Calculated properties

With HSE06, we obtain for an As–F defect pair (As(N)–F(i)) in wurtzite gallium(III) nitride (P6_3mc, #186) (charge 0, spin 1/2, about Cs symmetry, nucleus: Ga with 4 N at 1.97 to 2.01 Å and 1 F at 2.04 Å, 3.79 Å from the atom with the most spin, mean of 2 alike) (remark: this charge is never the stable one) a C_Q(⁶⁹Ga) of -5.85 MHz, an asymmetry parameter of the electric-field-gradient (EFG) tensor of 0.56, a spin-up minus spin-down electron count in the atom's Voronoi cell of -0.001 electrons, a s-projected spin magnetization within the atom's PAW sphere of -0.001 electrons, a p-projected spin magnetization within the atom's PAW sphere of -0.001 electrons and a d-orbital spin population in the atom's PAW sphere of 0.001 electrons.
Calculations on an O atom (neighbours Ga at 1.81 Å (which has 4 O), Zn at 1.94 Å (4 O), Zn at 2.02 Å (4 O), Zn at 2.21 Å (4 O)) in a-GaZnO (Ga:Zn = 1:2) (defect-free, quenched sample 4, 1 eV broadening, energy scale calibrated to ZnO's measured peak) with LAK with a full core hole on r²SCAN geometries (remark: such values missed their lab check; a learned potential made the glass) yield an O K-edge absorption onset at a cross section of 0.25 Mb of 532.15 eV, an O K-edge XAS intensity-weighted average energy (IWAE, 528–548 eV) of 538.64 eV, an O K-edge XANES peak energy (peak 1 of 3) of 534.8 eV, an E_peak (O K-edge XAS, 2nd of 3 peaks) of 537.3 eV and a photon energy at the 3rd of 3 O K-edge absorption maxima of 541.7 eV.
Calculations on tetragonal (P42/nmc) Hf0.5Zr0.5O2 co-doped with 6.25 at.% Ga and 6.25 at.% P (cation basis) (stress-free, one quasi-random Hf14Zr14Ga2P2O64 cell) with HSE06 on r²SCAN+rVV10 geometries (remark: not checked against measurements; the tetragonal cell is distorted, and is tetragonal only on average) yield a calculated electronic band gap (counting any defect levels) of 5.8 eV.
With HISS, we obtain for an H-decorated As vacancy near the Al2O3 interface on the In-terminated InAs(001) surface (2.0 Å into the InAs from interface 1, the upper cation-terminated (001) face of InAs against Al2O3) (remark: one site in one model; one charge is only metastable; the passivant doesn't stay bonded at the defect; includes a wider rearrangement of the stack; its depth differs with its charge; the same calculation in HSE06 missed its lab check) an E(+2/-2) − E_V, with E_V of InAs of 0.62 eV and an E(-1/-2) − E_V, with E_V of InAs of -0.10 eV.
Calculations on the reaction Cl(g) → Cl(surface) on Cl/Pd(111) with 3.8 Cl atoms nm⁻² adsorbed on the originally clean surface (0.79 nm² cell) with r²SCAN+rVV10 (remark: this method missed its lab check; its electronic state is in doubt; r2SCAN+rVV10's magnetism here may be an artefact) yield a mean differential reaction energy over the range from zero to this coverage of -3.42 eV.
With r²SCAN, we obtain for Li migration by the vacancy mechanism in Ta (Im-3m) (on Ta's site, paired with a vacancy of Ta) (remark: not checked against measurements) a migration energy for three-dimensional diffusion of 0.90 eV, a maximum saddle-point energy of the dopant-moving jumps, with the lowest dopant–vacancy pair as zero of 0.42 eV and a solute–vacancy binding enthalpy at 0 K (positive when the pair is bound) of 0.27 eV.
With r²SCAN with semicore states, we obtain for an O atom (bonded to 1 In and 2 Ga at 1.85 to 2.23 Å) in non-crystalline In–Ga–Zn oxide with [In]:[Ga]:[Zn] = 2:3:1 (defect-free, quenched sample 4) (remark: such values missed their lab check; a learned potential made the glass) a ¹⁷O quadrupole coupling C_Q (eQV_zz/h) of 4.58 MHz.
Calculations on P on Si's site next to a vacancy of Si in HfSiO4 (I41/amd) (charge 0, spin 1/2, about C1 symmetry, nucleus: Si with 4 O at 1.62 to 1.63 Å, 2.9 Å from the atom with the most spin) with PBEsol on HSE06 geometries (remark: the isotropic part lacks core polarization) yield an isotropic ²⁹Si hyperfine parameter A_iso of -0.07 MHz and a ²⁹Si anisotropic HFCC A_aniso (A∥ = A_iso + 2A_aniso) of -0.47 MHz.